r2SCAN+rVV10 predicts that the reaction SbH3(g) → SbH2* + H* (dissociative adsorption) at neighbouring atoms of two dimers in one row (bare Si and bare Si) on clean Si(001) 2×1 (cell cross-section 2.36 nm² parallel to the surface) has a Sb-Si distance at the transition state (a bond that the reaction forms) of 3.03 Å, a H-Si distance at the transition state (a bond that the reaction forms) of 1.95 Å, a Sb-H distance at the transition state (a bond that the reaction breaks) of 1.90 Å and a lower bound on the transition state's imaginary frequency of 216 cm-1.